hydroxylated (0001) surface of hexagonal La2O3 with 10.0 OH groups per nm², O atom (bonded to C, and to 2 La of the surface) of intact adsorbed acetic acid, coverage 0.83 per nm² by r²SCAN+rVV10 (remark: one of several forms of this termination; the surface is metastable, as it has a lower form; at best metastable, as a reacted form is lower; a bond of the surface opens) → O–C bond length 1.33 Å, minimum O–La bond distance to the substrate 2.55 Å, largest O(adsorbate)–La(surface) bond distance 2.67 Å, height above the topmost non-hydrogen atom of the adsorbate-free surface 0.2 Å
clean (10-10) surface of β-Si3N4, O atom (bonded to C, and to Si of the surface) of intact adsorbed acetic acid, coverage 0.76 per nm² by r²SCAN+rVV10 (remark: at best metastable, as a reacted form is lower; a bond of the surface opens) → O–C bond length 1.50 Å, oxygen–silicon bond distance to the surface 1.64 Å, height above the topmost non-hydrogen atom of the adsorbate-free surface 2.0 Å